r2SCAN meta-GGA predicts that LaScAu4Al2 (space group R-3m) has a CIELAB lightness L* of 80, a redness (a*) of 5, a b* of 8 and a C* of 10.

r2SCAN meta-GGA gives rhombohedral Zr2C (space group R-3m, no. 166) a CIELAB lightness L* of 71, a redness (a*) of 1, a b* of 10 and a C* of 10.

r2SCAN meta-GGA predicts that orthorhombic Pd2AuAl2 (space group Cmc2_1, no. 36) has a CIELAB lightness L* of 76, a redness (a*) of 5, a b* of 5 and a C* of 7.

r2SCAN meta-GGA predicts that TiPdZnAl (space group F-43m) has a CIELAB lightness L* of 70, a redness (a*) of 6, a b* of 2 and a C* of 6.